Computed values

Si-N bond breaking in silicon nitride (modeled by the cluster Si(NH2)F2-NHSiH3) by an aqueous etchant of HF plus HCl (3 extra explicit H2O, [preassociated etchant] = 1 M, associative mechanism) was studied in DLPNO-CCSD(T)/CBS//B3LYP-D4 plus ωB97M-V/SMD solvation (remark: this method missed its lab check; in ωB97M-V/SMD it lies below a neighboring minimum, so is no barrier from that side), where its Gibbs free energy of TS3 (Si-O bond formation) relative to the separated reactants at 25 °C equals -60.0 kJ mol⁻¹.

Within ωB97M-V/SMD//B3LYP-D4, the aqueous oxidation of the Ge-Ge bond of Ge(OH)2-Ge on an edge of a ten-atom cage cut from germanium and capped with H, as on a (100) face (a cluster model of germanium) by peracetic acid (3 further explicit waters, etchant at 1 mol/L, multistep oxidation) (remark: this method missed its lab check; probably too high, as this functional overestimates saddles with a long O-O bond) is found to have a Gibbs energy of the third transition state relative to the separated reactants (2 Ge-O bonds form, Ge-Ge breaks and O-O breaks, 25 °C) of 98.2 kJ/mol.

the Si etch reaction in which HF2⁻(aq) accompanied by NH4⁺(aq) cleaves the Si-Si bond of the model cluster SiH(OH)2-SiH3 (3 extra explicit H2O, [preassociated etchant] = 1 M, associative mechanism) was studied in r2SCAN-D4/SMD//B3LYP-D4 (remark: this method missed its lab check; in ωB97M-V/SMD it lies below a neighboring minimum, so is no barrier from that side), where its G_rel of the 3rd TS (3 H transfers, T = 25 °C, separated reactants as reference) equals 23.3 kJ mol⁻¹.

Within LC-ωPBE-D3(BJ)/SMD//B3LYP-D4, aqueous Si-Ge scission with F⁻ as the etching species (SiH2(GeH3)-GeH3 cluster for SiGe) (1 M etchant, 2 more waters treated explicitly, associative channel) (remark: this method missed its lab check; no saddle was found, so a constrained structure stands in for it; a structure keeps a stray imaginary mode) is found to have a Gibbs free energy of TS3 (Si-O bond formation) relative to the separated reactants at 25 °C of 80.8 kJ mol⁻¹.

the aqueous cleavage of the In-As bond of In(OH)2(H2O)-AsH2 (a cluster model of InAs) by HF (3 further explicit waters, etchant at 1 mol/L, a path on which the metal first binds the new group) was studied in PBE0-D3(BJ)/SMD//B3LYP-D4 (remark: this method missed its lab check; in ωB97M-V/SMD it lies below a neighboring minimum, so is no barrier from that side; includes the metal's uptake of water; the metal may hold too few waters), where its G_rel of the 3rd TS (In-As bond-breaking step, T = 25 °C, zero at isolated reactants) equals 29.0 kJ mol⁻¹.

Within LC-ωPBE-D3(BJ)/SMD//B3LYP-D4, the aqueous cleavage of the Zr-O bond of ZrF3-OZr(OH)3 (a cluster model of ZrO2) by H2O2 (keeping its O-O bond) (3 further explicit waters, etchant at 1 mol/L, a path on which the metal first binds the new group) (remark: this method missed its lab check; in ωB97M-V/SMD it lies below a neighboring minimum, so is no barrier from that side; includes the metal's uptake of water; the metal may hold too few waters; forms with a further bridge, which can be much lower, were left out) is found to have a ΔG(TS3, H transfer) vs. separated reactants at 25 °C of -104.7 kJ mol⁻¹.

Within ωB97M-V/C-PCM//B3LYP-D4, hydrated HF and H3O⁺ cleaving the Ge-Ge bond of Ge(OH)3-GeH3, a cluster model of Ge (3 extra explicit H2O, [preassociated etchant] = 1 M, associative mechanism) (remark: this method missed its lab check; in ωB97M-V/SMD it lies below a neighboring minimum, so is no barrier from that side) is found to have a ΔG(TS3, H transfer) vs. separated reactants at 25 °C of 184.6 kJ mol⁻¹.

the aqueous cleavage of the Sc-N bond of ScCl2(H2O)-NHSc(OH)2(H2O) (a cluster model of ScN) by H2O2 (keeping its O-O bond) (3 further explicit waters, etchant at 1 mol/L, a path on which the metal first binds the new group) was studied in PBE0-D3(BJ)/SMD//B3LYP-D4 (remark: this method missed its lab check; no saddle was found, so a constrained structure stands in for it; includes the metal's uptake of water; the metal may hold too few waters; forms with a further bridge, which can be much lower, were left out), where its G_rel of the 3rd TS (Sc-N bond-breaking step, T = 25 °C, zero at isolated reactants) equals -37.2 kJ mol⁻¹.

the breaking of the Ga-As bond in a cluster model of GaAs, Ga(OH)2(H2O)-AsH2, on reaction with HF in the aqueous phase (6 additional explicit water molecules, 1 M etchant, pathway in which the metal first binds the incoming group) was studied in ωB97M-V/SMD//B3LYP-D4 (remark: this method missed its lab check; in ωB97M-V/SMD it lies below a neighboring minimum, so is no barrier from that side; includes the metal's uptake of water; the metal may hold too few waters), where its G_rel of the 3rd TS (Ga-As bond-breaking step, T = 25 °C, zero at isolated reactants) equals -4.6 kJ mol⁻¹.

Within ωB97M-V/SMD//B3LYP-D4, the reaction SiF3-SiH(SiH3)2 + HF (Si-Si cleavage, aqueous, Si cluster model) (1 M etchant, 3 more waters treated explicitly, associative channel) (remark: this method missed its lab check; no saddle was found, so a constrained structure stands in for it) is found to have a TS3 free energy relative to infinitely separated reactants (Si–O bond-forming step with 2 H transfers, T = 25 °C) of 81.1 kJ mol⁻¹.

Within ωB97M-V/C-PCM//B3LYP-D4, the aqueous oxidation of the Ga-P bond of Ga(OH)2(H2O)-PH2 (a cluster model of GaP) by H2O2 (6 further explicit waters, etchant at 1 mol/L, multistep oxidation) (remark: this method missed its lab check; probably too high, as this functional overestimates saddles with a long O-O bond; includes the metal's uptake of water; the metal may hold too few waters) is found to have a relative Gibbs free energy G_rel of TS3 versus separated reactants, P-O formation, Ga-P and O-O bond breaking and H transfer, 25 °C of 79.2 kJ mol⁻¹.

Within PBE0-D3(BJ)/SMD//B3LYP-D4, NH3-mediated hydrolytic B-O cleavage of BF2-OSi(OH)3 (a cluster representing borosilicate glass) in water (1 M etchant, 3 more waters treated explicitly, associative channel) (remark: this method missed its lab check; no saddle was found, so a constrained structure stands in for it) is found to have a G_rel of the 3rd TS (B-O bond-breaking step, T = 25 °C, zero at isolated reactants) of 1.3 kJ mol⁻¹.

Within DLPNO-CCSD(T)/CBS//B3LYP-D4 plus ωB97M-V/SMD solvation, the bond-breaking attack of HF with H3O⁺ on the Si–Si bond of the Si model cluster SiH(OH)2-SiH3 in water (3 extra explicit H2O, [preassociated etchant] = 1 M, associative mechanism) (remark: this method missed its lab check; in ωB97M-V/SMD it lies below a neighboring minimum, so is no barrier from that side) is found to have a G_rel of the 3rd TS (3 H transfers, T = 25 °C, separated reactants as reference) of 79.8 kJ mol⁻¹.

the breaking of the In-As bond in a cluster model of InAs, In(OH)2(H2O)-AsH2, on reaction with H2SO4 in the aqueous phase (with 3 extra waters treated explicitly, 1 mol L⁻¹ preassembled etchant, metal first coordinates the incoming group) was studied in LC-ωPBE-D3(BJ)/SMD//B3LYP-D4 (remark: this method missed its lab check; includes the metal's uptake of water; the metal may hold too few waters), where its G_rel of the 3rd TS (In-As bond-breaking step, T = 25 °C, zero at isolated reactants) equals -31.2 kJ mol⁻¹ and its ΔGPC relative to isolated reactants (T = 25 °C) equals -65.2 kJ mol⁻¹.

the aqueous cleavage of the Si-Ge bond of Si(OH)F2-GeH3 (a cluster model of SiGe) by water (3 further explicit waters, in pure water, associative path) was studied in r2SCAN-D4/SMD//B3LYP-D4 (remark: this method missed its lab check; in ωB97M-V/SMD it lies below a neighboring minimum, so is no barrier from that side), where its G_rel of the 3rd TS (2 H transfers, T = 25 °C, separated reactants as reference) equals 29.0 kJ mol⁻¹.

the aqueous cleavage of the Si-Si bond of Si(SiH3)F2-SiH3 (a cluster model of silicon) by HF2⁻ (1 further explicit water, etchant at 1 mol/L, associative path) was studied in PBE0-D3(BJ)/SMD//B3LYP-D4 (remark: this method missed its lab check; in ωB97M-V/SMD it lies below a neighboring minimum, so is no barrier from that side; with so few waters the separated reactants lie too high, so the etchant seems too reactive), where its TS3 free energy relative to infinitely separated reactants (Si–F bond-forming step with 2 H transfers, T = 25 °C) equals 57.9 kJ mol⁻¹.

the aqueous cleavage of the B-O bond of B(OH)F-OSi(OH)3 (a cluster model of borosilicate glass) by HF2⁻ with NH4⁺ (3 further explicit waters, etchant at 1 mol/L, its parts already together, associative path) was studied in ωB97M-V/SMD//B3LYP-D4 (remark: this method missed its lab check; no saddle was found, so a constrained structure stands in for it), where its G_rel of the 3rd TS (B-O bond-breaking step, T = 25 °C, zero at isolated reactants) equals 27.3 kJ mol⁻¹.

the rupture of the Nb–N bond of NbO(OH)2-NHNbO(OH)2 (a molecular model of the oxidised surface of niobium nitride) by the HF2⁻ anion in water (3 additional explicit water molecules, 1 M etchant, pathway in which the metal first binds the incoming group) was studied in r2SCAN-D4/SMD//B3LYP-D4 (remark: this method missed its lab check; the vibrations don't confirm a saddle; includes the metal's uptake of water; the metal may hold too few waters; forms with a further bridge, which can be much lower, were left out), where its G_rel of the 3rd TS (Nb-N bond-breaking step, T = 25 °C, zero at isolated reactants) equals -102.4 kJ mol⁻¹.

Within PBE0-D3(BJ)/SMD//B3LYP-D4, the reaction SiF3-Si(OH)3 + HF (Si-Si cleavage, aqueous, Si cluster model) (1 M etchant, 3 more waters treated explicitly, associative channel) (remark: this method missed its lab check; in ωB97M-V/SMD it lies below a neighboring minimum, so is no barrier from that side) is found to have a ΔG(TS3, H transfer) vs. separated reactants at 25 °C of 70.6 kJ mol⁻¹.

Within ωB97M-V/C-PCM//B3LYP-D4, the aqueous cleavage of the Ti-O bond of Ti(OH)3-OTi(OH)3 (a cluster model of TiO2) by acetic acid (3 further explicit waters, etchant at 1 mol/L, a path on which the metal first binds the new group) (remark: this method missed its lab check; no saddle was found, so a constrained structure stands in for it; includes the metal's uptake of water; the metal may hold too few waters; forms with a further bridge, which can be much lower, were left out) is found to have a G_rel of the 3rd TS (Ti-O bond-breaking step, T = 25 °C, zero at isolated reactants) of 28.6 kJ mol⁻¹.

the breaking of the Si-O bond in a cluster model of SiO2, SiF3-OSi(OH)3, on reaction with HF in the aqueous phase (1 M etchant, 4 more waters treated explicitly, associative channel) was studied in ωB97M-V/SMD//B3LYP-D4 (remark: this method missed its lab check; in ωB97M-V/SMD it lies below a neighboring minimum, so is no barrier from that side), where its ΔG(TS3, H transfer) vs. separated reactants at 25 °C equals -6.5 kJ mol⁻¹.